First-principles data

At the DD-r2SCAN level, the C–P complex (C_O–P_Si) in α-quartz SiO2 (total magnetic moment 0 μB for q = +3 and 1 μB for q = +2) (remark: one charge is never the lowest (negative U); the pair isn't bound at some charges; an unsure charge correction; one vibration describes it poorly; such values missed their lab check) shows a dimensionless Huang–Rhys coupling constant S for the defect relaxing in charge state +3 from its charge +2 geometry of 110, an effective phonon energy at charge +3, +3/+2 configuration coordinate of 17 meV, a dimensionless Huang–Rhys coupling constant S for the defect relaxing in charge state +2 from its charge +3 geometry of 56, an effective phonon energy at charge +2, +3/+2 configuration coordinate of 49 meV, an emission bandwidth at 0 K for electron capture by a center of charge +3 of 0.52 eV and an emission bandwidth at 0 K for hole capture by a center of charge +2 of 0.56 eV.
At the RPBE//r2SCAN+rVV10 level, a neutral Bi atom on Si's site in Si(001)-(2×1):H at −3.0% in-plane strain (simulation box cross-sectional area: 2.22 nm2) (remark: r2SCAN+rVV10 missed its lab check; a state is metallic, and so sensitive to the k-mesh; the dopant has lost some of that site's bonds) shows a segregation energy from the ninth atomic layer to the top atomic layer (negative if favourable) of -0.26 eV.
At the HSE06 on r2SCAN geometries level, an In atom (neighbours O at 2.02, 2.04, 2.29, 2.30 and 2.31 Å; nearest metal Zn at 3.11 Å; 5.12 Å from the defect) at an O vacancy with one H 2.7 Å away (charge 0; as H on metal; the missing O was bonded to 3 In; the metals nearest to the vacant site are In at 1.7 Å, Zn at 2.4 Å, In at 2.5 Å, Zn at 2.5 Å and Zn at 3.2 Å) in amorphous In-Zn oxide (In:Zn = 2:1) (remark: a learned potential made the glass; the structure isn't a minimum in HSE06; it may ionize in a larger cell; this form is never the stable one in HSE06) shows a l = 0 component of the spin population in the atom's PAW augmentation sphere of 0.001 electrons, a n_p↑ − n_p↓ within the atomic PAW sphere of 0.000 electrons and a net spin of d character in the atom's projector augmented-wave sphere of 0.000 electrons.
According to DD-PBE0 on HSE06 geometries, Rh on the Zr site (Rh_Zr) in monoclinic ZrO2 (P2_1/c) (charge -2, spin 1/2, about C1 symmetry, nucleus: Zr with 7 O at 1.98 to 2.27 Å, 3.26 Å from the atom with the most spin) (remark: hardly checked against measurements for such a metal; this charge is never the stable one; the isotropic part lacks core polarization) has a ⁹¹Zr anisotropic hyperfine coupling constant b (A∥ = a + 2b) of 0.33 MHz.
At the hybrid DFT (HSE06) level, interstitial H next to interstitial H in ZrSiO4 (I41/amd) (charge +1, spin 1/2, about C1 symmetry, nucleus: Zr with 8 O at 2.16 to 2.49 Å, with the most spin) (remark: not checked against measurements; this charge is never the stable one) shows a quadrupole interaction constant eQV_zz/h for zirconium-91 of -57.2 MHz and an EFG asymmetry (V_xx − V_yy)/V_zz of 0.38.
According to LAK on r2SCAN+rVV10 geometries, 2H-phase MoS2 (P63/mmc) with 6.25% substitution of O for S (dopant density 2.3×10²¹ cm⁻³) (layered bulk, neutral dopants in a periodic supercell, undoped r2SCAN+rVV10 lattice parameters, without SOC) (remark: not checked against measurements) has a scattering potential of the dopant for conduction electrons (product of cell volume and r.m.s. matrix element, wave vector change 1.14 Å⁻¹, 0.02 eV from the band edge) of 13 eV Å³.
At the r2SCAN+rVV10 level, a C atom (bonded to 3 H and N; one of 4 alike) of intact adsorbed SiH2(NMe2)2 on hydroxylated monoclinic HfO2(-111), with 2.3 terminal OH and 2.3 bridging OH per nm² (coverage 0.76 per nm²) (remark: a bond of the surface opens) shows a smallest bond length d(C–H) of 1.09 Å, a largest bonded C–H distance of 1.10 Å, a C-N bond distance of 1.45 Å and a vertical distance above the highest heavy atom of the adsorbate-free surface of 2.2 Å.
According to rev-vdW-DF2, CH3 adsorbed on Al/Sc-terminated Al3Sc(111) precovered with 8.6 CH3 per nm² (1.16 nm² cell) has a net adsorbate charge (Bader partitioning of the electron density) of -0.73 e, an adsorption-induced work function shift Δφ of -0.02 eV and a highest harmonic wavenumber of the adsorbate of 3066 cm⁻¹.
According to DD-r2SCAN, the Ca–vacancy complex (Ca_Ga–V_Ga) in β-Ga2O3 (C2/m) (Ga sites with 4 O ligands, mean bond length 1.84 Å, and 4 O ligands, mean bond length 1.84 Å, net spin moment 4 μB when the charge is +2 and 3 μB when it is +1, metastable geometry at charge +1) (remark: it has rearranged away from the named sites; one charge is never the lowest (negative U); the same atoms are lower as another defect; the spin is unsure; the host also self-traps holes; from an extrapolated curve; such barriers missed their lab check, and real ones can be far lower) has a classical hole trapping barrier from configuration-coordinate potential energy curves, defect charge +1 before capture of 0.01 eV.
At the transition-state theory on RPBE with r2SCAN+rVV10's prefactor level, a single Ni adatom at a B step (with a triangular microfacet) of Ir(111) (remark: the same calculation in r2SCAN+rVV10 missed its lab check on barriers) shows a rate constant k(25 °C) per path for descent of the step by hopping of 3.2e+06 s⁻¹, a rate constant k(100 °C) per path for descent of the step by hopping of 5.1e+07 s⁻¹, a rate constant k(250 °C) per path for descent of the step by hopping of 1.2e+09 s⁻¹ and a rate constant k(400 °C) per path for descent of the step by hopping of 6.7e+09 s⁻¹.
According to HISS, Sn on Ga's site with added H near the interface of amorphous Al2O3 on β-Ga2O3(-201) (site 7.0 Å deep in the β-Ga2O3 layer from interface 1) (remark: one site in one model; shallow levels aren't counted; its depth differs with its charge) has a stable charge across the gap of β-Ga2O3 of 2 e.
At the r2SCAN+rVV10 level, the reaction Si-O + NH3 → Si-NH2 + H-O of one molecule with one Si-O bond in amorphous TiSi2O6 (at one 1.61 Å bond picked as typical, with the attacked Si bonded to 4 O, and the leaving O to 2 Si at an angle of 134° to the bond, at the transition state) (remark: a learned potential made the glass; other bonds change too; the attacked bond doesn't fully break) shows a Bader charge on Si at the site of attack of 3.19 e, a net Bader charge on the departing O of -1.55 e, a net Bader charge on the reacting molecule's N of -1.40 e and a QTAIM charge of the transferred H atom of 0.69 e.
According to r2SCAN+rVV10, cubic-phase TaN (100) surface, bare before adsorption, with 5.2 × 10¹⁴ O atoms/cm² adsorbed (periodic surface cell, 0.77 nm² in area) (remark: a rebuilt layer, which a real surface needn't reach; from a provisional projection; the starting surface has a lower form) has an ICOHP(O-Ta), mean for added O bonded to 2 Ta of -7.11 eV and a ⟨ICOBI⟩(O–Ta), added O, CN_Ta = 2 of 0.91.
According to DFT (PBEsol), NiAl intermetallic (Pm-3m) (under (001)[100] shear, all other stress components relaxed) (remark: past the first instability in r2SCAN) has a τ_true at shear strain γ = 19.2% of 19.5 GPa, a τ_true at shear strain γ = 21% of 20.2 GPa, a τ_true at shear strain γ = 22.6% of 20.2 GPa, a τ_true at shear strain γ = 24.5% of 20.1 GPa and a τ_true at shear strain γ = 28% of 19.6 GPa.
According to r2SCAN on r2SCAN+rVV10 geometries, a surface Ru atom (bonded to 9 Ru, and to C of the adsorbate; 0.1 Å above the adsorbate-free surface's top heavy atom) beside intact adsorbed 2,2,6,6-tetramethyl-3,5-heptanedione (enol) on bare Ru(0001) surface (adsorbed at an areal density of 0.63/nm²) has an initial-state Bader charge of Ru (no core hole) of 0.06 e and an atoms-in-molecules (AIM) charge on Ru with the core vacancy present and its charge counted of -0.23 e.
According to PBEsol (partly with r2SCAN force constants) + T-matrix and Boltzmann transport, Ca on the C site (Ca_C) in 4H-SiC (P6_3mc) (4H phase, Ca displaced from the C h site on relaxation, +2 charge state, without scattering by free carriers, isotropic average) (remark: the same calculation in r2SCAN missed its lab check on dopants that give free carriers; the defect's scattering is probably a little low; may not be converged in the phonon mesh; rough, as its electronic state depends on the k-points) has a 300 K lattice thermal conductivity at a defect density of 1E17 cm-3 of 421 W/m-K, a lattice thermal conductivity at 300 K for a defect concentration of 1 × 10¹⁸ cm⁻³ of 392 W/m-K, a lattice thermal conductivity κ_l (300 K, 1e19 defects/cm³) of 284 W/m-K and a k_ph (300 K, defect conc. 1e20 cm⁻³) of 135 W/m-K.
According to PBEsol on HSE06 geometries, Sc on the Sn site (Sc_Sn) in rutile SnO2 (charge 0, spin 1/2, about Cs symmetry, nucleus: Sn with 6 O at 2.06 to 2.08 Å, 4.8 Å from the atom with the most spin, mean of 2 alike) (remark: the isotropic part lacks core polarization) has an a_iso(¹¹⁹Sn) of 24.5 MHz and a ¹¹⁹Sn dipolar hyperfine coupling T (A∥ = a_iso + 2T) of -0.15 MHz.
According to r2SCAN+rVV10, a single platinum adatom at the B-type step edge, with its triangular microfacet, on silver (111) (remark: this method missed its lab check on metal adatoms; the adatom is metastable, as it's lower once it enters or rearranges the surface) has an adatom binding energy at the foot of the step, relative to the free atom (negative if bound) of -5.116 eV.
According to ωB97X-D3(BJ), Sn(C2H5)(CH3)3 + Zn(C2H5)2 → Sn(C2H5)2(CH3)2 + Zn(C2H5)(CH3) (gas-phase ligand exchange) has a d(Sn–C) of the new bond in the first product of 2.14 Å, a MBO of the newly formed Sn–C bond in product 1 of 0.97, a Hirshfeld partial charge on the Sn atom of the first product of 0.50 e, a Zn-C distance (new bond, second product) of 1.94 Å, a Zn-C Mayer BO (bond formed, product 2) of 1.01 and a Hirshfeld charge on Zn in the second product of 0.48 e.
At the HSE06-D3(BJ)//r2SCAN+rVV10 level, the reaction I* + H* → HI(g) (recombinative desorption) at two neighbouring top atoms (Si-I and Ge-H) on otherwise H-covered Si(111) (1.15 nm² cell) (remark: not checked against measurements) shows an overall reaction energy, products separated of 3.18 eV.
According to binary-encounter-Bethe (BEB) theory on Hartree-Fock orbitals with an ωB97M-V threshold, gaseous Te(NH2)2 (name: diamidotellurium) (remark: this method missed its lab check) has a peak value of the total electron ionisation cross-section Q_ion of 10.1 Å².
At the ωB97M-V//r2SCAN+rVV10 level, the reaction Ga* + 3 F* + CH3OH(g) → Ga vacancy + GaF2(OCH3)(g) + HF(g) at a top Ga atom (originally bonded to 6 F) on GaF3 (01-12) facet at its site of sixfold coordination (periodic surface cell, 2.01 nm² in area) (remark: r2SCAN+rVV10 missed its lab check on which materials etch) shows an overall reaction energy per atom removed of 4.59 eV.
At the ωB97M-V/C-PCM//B3LYP-D4 level, the breaking of the Si-O bond in a cluster model of SiO2, Si(OH)2F-OSiH3, on reaction with HF2⁻ in the aqueous phase (with 4 extra explicit water molecules and 1 M etchant, via an associative route other than the lowest route identified) (remark: this method missed its lab check) shows a Gibbs free energy barrier at 25 °C (largest rise from the reactants or any preceding minimum) of 34.0 kJ/mol.
According to LAK on r2SCAN geometries, an H atom (neighbours Zn at 1.67 Å (which has 3 O), In at 2.02 Å (5 O); nearest O at 2.49 and 2.65 Å) at an O vacancy with one H 2.4 Å away (charge -1; as H on metal; the missing O was bonded to 1 In, 1 Ga and 2 Zn; the metals nearest to the vacant site are In at 1.7 Å, In at 1.9 Å, Ga at 2.5 Å, In at 2.5 Å and In at 3.4 Å) in In-Ga-Zn oxide (amorphous, 3:2:1 metal atomic ratio) (remark: such values missed their lab check, which had only other elements; a learned potential made the glass; it may ionize in a larger cell; metals trap two of the electrons, and in HSE06 such forms are almost never as stable as charge +1) has a ²H NMR quadrupolar coupling parameter C_Q of 0.053 MHz and an electric-field-gradient (EFG) asymmetry η of 0.31.